Au6Ag2In (C2/m), (001) surface, 8.2 Å film
functional: SevenNet-l3i5 (machine-learned potential)
γ_surf: 0.85 J/m2

orthorhombic Ca₂NbNi₃As₄ (C222, No. 21), P_As defect (site 3 of 3), sublattice concentration 1/12
functional: r²SCAN
density of electronic states g(E) within roughly 0.4 eV on either side of the Fermi level: 0.463 states/eV per atom

ZrNb2CrC4 (R3m)
functional: PET-OMat-S (machine-learned potential)
volume per atom: 11.1 Å^3/atom

orthorhombic InAsS₃ (Immm, No. 71)
functional: GGA-PBEsol
remark: doubtful: it relaxed to a cell whose proportions differ from the given one's by over 8%
theoretical bandgap: 0.14 eV

In6N2P3Sb (Pm), neutral N vacancy (site 1 of 2), 24-atom cell
functional: r²SCAN
density of electronic states g(E) within roughly 0.4 eV on either side of the Fermi level: 0.157 states/eV per atom

Ge₂O₃, Se_O defect in a sheet, sublattice concentration 1/18
functional: rMS-RPBEl
remark: doubtful
ionization energy: 5.72 eV

(101)-oriented tetragonal V₂Sn surface (I4/mmm, No. 139), 9.1-Å-thick slab
functional: GGA-PBEsol
density of electronic states g(E) within roughly 0.2 eV on either side of the Fermi level: 0.923 states/eV per atom
spin polarisation of the electronic states near the Fermi level: 1.55 %
maximum site-projected spin moment: 0.979 μ_B

(010)-oriented orthorhombic Ru₄Ni surface (Immm, No. 71), 7.4-Å-thick slab
functional: HSE
electron work function: 5.06 eV

monoclinic MoAl₅ (C2/c, No. 15), Si_Mo defect, sublattice concentration 1/6
functional: PET-OMAD-S (machine-learned potential)
ΔE_sub: 2.84 eV

(100)-oriented tetragonal Li₂SrGeS₄ surface (I4̄2m, No. 121), 13.0-Å-thick slab
functional: r²SCAN
ionization energy: 6.72 eV

(001)-oriented monoclinic NiTi surface (P2₁/m, No. 11), 13.9-Å-thick slab
functional: DFT-LDA
density of electronic states g(E) within roughly 0.2 eV on either side of the Fermi level: 0.896 states/eV per atom

(0001)-oriented rhombohedral Ba₄Zn₂In surface (R3̄m, No. 166), 9.3-Å-thick slab
functional: HISS
theoretical bandgap: 0.00 eV

tetragonal ordered Ta₁.₇₅Nb₀.₂₅Au (I4mm, No. 107)
functional: GGA-PBEsol
density of electronic states g(E) within roughly 0.4 eV on either side of the Fermi level: 0.705 states/eV per atom
mixing enthalpy with respect to P4/nmm Nb₂Au and P4/nmm Ta₂Au: -0.631 meV/atom

orthorhombic Ca₄Al₃Si (Pmm2, No. 25), Zn_Si defect, sublattice concentration 1/4
functional: GGA-PBEsol
density of electronic states g(E) within roughly 0.4 eV on either side of the Fermi level: 0.606 states/eV per atom

(112̄0)-oriented hexagonal Ti₄SiC₂As surface (P6̄m2, No. 187), 4.6-Å-thick slab
functional: GGA-PBEsol
electron work function: 3.74 eV

chalcopyrite CuInS2 (I-42d), Zr substituting for Cu, 1 in 8
functional: GGA-PBEsol
remark: doubtful
ΔE_sub: 0.64 eV

monoclinic ordered Zr₂Ni₄Al₀.₅Ga₀.₅Sb (C2/m, No. 12)
functional: HSE
theoretical bandgap: 0.00 eV

Ti2Ni3 (Cmcm), (001) surface, 8.5 Å film
functional: HSE
remark: doubtful: it includes the strain energy of another functional's geometry
γ_surf: 2.00 J/m2

Mn3Ge (P63/mmc), (0001) surface, 8.2 Å film
functional: GGA-PBEsol
γ_surf: 2.24 J/m2

rhombohedral Ca₄Pt₃ (R3̄m, No. 166)
functional: GGA-PBEsol
B0: 61 GPa

TaW₂SnS₈, Cl_S defect (next to 3 W) in a sheet, sublattice concentration 1/32
functional: WC
remark: doubtful
electron work function: 5.79 eV

hexagonal LiNbO₂ (P6₃/mmc, No. 194), Sc_Nb defect, sublattice concentration 1/8
functional: DD-PBE0
remark: doubtful: a hybrid seldom loses a moment, so this one has probably kept a false state from its start
theoretical largest eigenvalue gap in the neighborhood of the Fermi level: 0.940 eV
theoretical highest occupied to lowest unoccupied eigenvalue gap: 0.000 eV
total spin moment ms of the cell: 0.172 μ_B
maximum site-projected spin moment: 0.039 μ_B

(100)-oriented tetragonal KLiCrO₄ surface (I4̄, No. 82), 8.3-Å-thick slab
functional: r²SCAN
ionization energy: 7.07 eV

tetragonal Sc₆AlSn (P4/mmm, No. 123), Pb_Sn defect, sublattice concentration 1/4
functional: r²SCAN
cell parameter a: 4.476 Å
c-axis lattice parameter: 8.940 Å
⟨d⟩ from the doped site to its 12 NNs: 3.220 Å
atomic volume change ΔΩ/Ω0: 0.372 %

Y3Sc2GaSe6 (Cm)
functional: r²SCAN
average distance d_avg from Sc to the 6 nearest atoms: 2.760 Å
average distance d_avg from Ga to the 6 nearest atoms: 2.860 Å

VCoGe (F-43m), P substituting for Ge, 1 in 8
functional: PET-OMat-S (machine-learned potential)
ΔE_sub: -0.89 eV

hexagonal V₂GaC (P6₃/mmc, No. 194), Ni_Ga defect, sublattice concentration 1/8
functional: GGA-PBEsol
ΔE_sub: 0.91 eV

tetragonal K₃InBr₄ (I4/mmm, No. 139), neutral V_Br defect (next to 1 In and 5 K), calculated in a cell of 32 atoms
functional: GGA-PBEsol
total spin moment ms of the cell: 1 μ_B
maximum site-projected spin moment: 0.221 μ_B

rhombohedral NaAcTe₂ (R3̄m, No. 166), neutral Acᵢ defect, calculated in a cell of 28 atoms
functional: HSE
remark: doubtful: a label or description may not fit the structure that was computed
theoretical largest eigenvalue gap in the neighborhood of the Fermi level: 1.657 eV

tetragonal HfMn₂Pt₉ (P4/mmm, No. 123), Ag_Pt defect (site 4 of 4), Ag doping level: 2.78%
functional: GGA-PBEsol
density of electronic states g(E) within roughly 0.4 eV on either side of the Fermi level: 0.657 states/eV per atom
spin polarisation of the electronic states near the Fermi level: 32.59 %
total spin moment ms of the cell: 33.48 μ_B
maximum site-projected spin moment: 3.826 μ_B

rhombohedral IrRh (R3̄m, No. 166), Co_Ir defect, sublattice concentration 1/16
functional: r²SCAN
cell parameter a: 2.697 Å
c-axis lattice parameter: 13.21 Å
⟨d⟩ from the doped site to its 12 NNs: 2.688 Å
atomic volume change ΔΩ/Ω0: -0.587 %

(100)-oriented tetragonal NbMo₄ surface (I4/m, No. 87), 3.5-Å-thick slab
functional: SCAN+rVV10
electron work function: 4.35 eV